## cubic CSi (F-43m, no. 216), nitrogen on the silicon sublattice at the Si-core Lomer dislocation, Burgers vector 1/2⟨110⟩, line along ⟨110⟩, glide plane (001), core structure: 5/7 ring, one defect per 12.3 Å of line
dielectric-dependent r²SCAN hybrid on r²SCAN geometries results
remark: the same calculation in r2SCAN missed its lab check in Si; the crystal between the cell's cores is strongly sheared
defect–dislocation interaction energy at defect charge q = +1, with attraction counted as positive: 3.13 eV

## cubic Si (Fd-3m, no. 227), F_i at the Frank partial (vacancy type), Burgers vector 1/3⟨111⟩, line along ⟨110⟩, fault plane (111), core structure: 5/7 ring, with every atom fourfold, one defect per 15.4 Å of line
HSE06 on r²SCAN geometries results
remark: the same calculation in r2SCAN missed its lab check
defect–dislocation interaction energy at defect charge q = +1, with attraction counted as positive: 1.21 eV
defect–dislocation interaction energy at defect charge q = -1, with attraction counted as positive: 1.24 eV

## cubic AsGa (F-43m, no. 216), substitutional Ni on the Ga site at the As-core 90° Shockley partial, Burgers vector 1/6⟨112⟩, line along ⟨110⟩, glide plane (111), core structure: glide set, with the double-period reconstruction, one defect per 16.0 Å of line
HSE06 on r²SCAN geometries results
remark: the same calculation in r2SCAN missed its lab check in Si; includes the potential of a charged line, which depends on the cell
binding energy to the dislocation (positive = attractive) at a Fermi level 0.25 eV above the VBM: 0.60 eV
binding energy to the dislocation (positive = attractive) at a Fermi level 1.11 eV above the VBM: 1.24 eV

## cubic InP (F-43m, no. 216), missing phosphorus atom at the indium-terminated core of the 30° Shockley partial, Burgers vector 1/6⟨112⟩, line along ⟨110⟩, glide plane (111), core structure: glide set, with its core atoms paired along the line, one defect per 16.7 Å of line
HSE06 on r²SCAN geometries results
remark: the same calculation in r2SCAN missed its lab check in Si; the core shifts or is rebuilt, so it depends on the defects' spacing; includes the potential of a charged line, which depends on the cell
defect–dislocation interaction energy at defect charge q = +1, with attraction counted as positive: 1.03 eV
defect–dislocation interaction energy at defect charge q = -1, with attraction counted as positive: 1.04 eV

## GaP (F-43m), Si on P's site at the P core of the 90° Shockley partial, Burgers vector 1/6⟨112⟩, line along ⟨110⟩, glide plane (111), core structure: glide set, with the double-period reconstruction, one defect per 15.4 Å of line
r²SCAN results
remark: this method missed its lab check in Si; includes the potential of a charged line, which depends on the cell
defect–dislocation interaction energy at defect charge q = -1, with attraction counted as positive: 1.22 eV

## hexagonal GaN (P63mc, no. 186), Sn substituting for Ga at an a-type threading edge dislocation (TED), Burgers vector 1/3⟨11-20⟩, line along [0001], glide plane (1-100), core structure: 8 ring, one defect per 10.4 Å of line
r²SCAN results
remark: this method missed its lab check in Si; the clean core has a lower form, which was corrected for
binding energy to the dislocation (positive = attractive) at a Fermi level 0.5 eV above the VBM: 1.22 eV
binding energy to the dislocation (positive = attractive) at a Fermi level 2.03 eV above the VBM: 2.45 eV

## Au (Fm-3m), interstitial Cl at the 1/2⟨110⟩ 60° dislocation, Burgers vector 1/2⟨110⟩, line along ⟨110⟩, glide plane (111), one defect per 8.7 Å of line
RPBE on PBEsol geometries results
remark: the same calculation in r2SCAN missed its lab check in other metals
defect–dislocation binding energy, positive for attraction: 2.08 eV

## cubic AsB (F-43m, no. 216), substitutional O on the As site at the B-core 90° Shockley partial, Burgers vector 1/6⟨112⟩, line along ⟨110⟩, glide plane (111), core structure: glide set, with the double-period reconstruction, one defect per 13.5 Å of line
r²SCAN results
remark: this method missed its lab check in Si; includes the potential of a charged line, which depends on the cell
defect–dislocation interaction energy at defect charge q = +1, with attraction counted as positive: 2.51 eV